First-principles data

According to MS1, Nb3CuAg (space group I4mm) (remark: doubtful: it includes the strain energy of another functional's geometry) has a Nb3Cu2–Nb3Ag2 mixing energy (I4/mmm endmembers as reference) of 9.017 meV atom⁻¹.